- Y2AlInI8 [#2]: r2SCAN+rVV10 calculated band gap E_g 0.94 eV